Simulation summary

With PBE, we obtain for Ni4Pt2FeMn (space group C2/m, #12) (+0.75% strain applied along the [001] axis) a lattice constant a of 8.979 Å, a lattice constant b of 5.315 Å, a lattice constant c of 5.253 Å, a density of 12.01 g/cm³, a mean distance to the nearest neighbour of 2.609 Å and a shortest distance from Fe to its first shell of neighbours of 2.609 Å.